formula	system	functional	remark	result
free-standing wurtzite (P6_3mc) ZnO(0001) slab with 6 cation layers	clean surface	r²SCAN+rVV10	not checked against measurements; the relaxation didn't fully converge; it may have no barrier to the lower form; only metastable	cation interlayer distance d_1,2, counted from the positive polar face 2.439 Å; cation interlayer distance d_2,3, counted from the positive polar face 2.508 Å; cation interlayer distance d_3,4, counted from the positive polar face 2.496 Å; cation interlayer distance d_4,5, counted from the positive polar face 2.507 Å; cation interlayer distance d_5,6, counted from the positive polar face 2.520 Å
a free-standing (101) film of 4 cation layers cut from anatase (I41/amd) TiO2	2×1 cell, with 1 × (3 O replaced by 2 N) on each face per 39 Å² cell	r²SCAN+rVV10	not checked against measurements	separation of cation layers 1 and 2 (layer 1 outermost, mean of the two faces) 3.459 Å; separation of cation layers 2 and 3 (layer 1 outermost, mean of the two faces) 3.530 Å
free-standing wurtzite (P6_3mc) GaN(112̄0) slab with 10 cation layers	each surface carrying 3 added H₂O per 29 Å²	r²SCAN+rVV10	not checked against measurements	separation of cation layers 1 and 2 (layer 1 outermost, mean of the two faces) 2.444 Å; separation of cation layers 2 and 3 (layer 1 outermost, mean of the two faces) 1.618 Å; separation of cation layers 3 and 4 (layer 1 outermost, mean of the two faces) 1.576 Å; separation of cation layers 4 and 5 (layer 1 outermost, mean of the two faces) 1.597 Å; separation of cation layers 5 and 6 (layer 1 outermost, mean of the two faces) 1.585 Å
free-standing wurtzite (P6_3mc) AlN(112̄0) slab with 10 cation layers	each surface carrying 4 added H₂O per 27 Å²	r²SCAN+rVV10	not checked against measurements	separation of cation layers 1 and 2 (layer 1 outermost, mean of the two faces) 2.275 Å